First-principles data

ordered In0.25Ga0.5Al0.25Sb (space group Pm)
functional: GGA-PBE
ΔHf: -0.14 eV atom⁻¹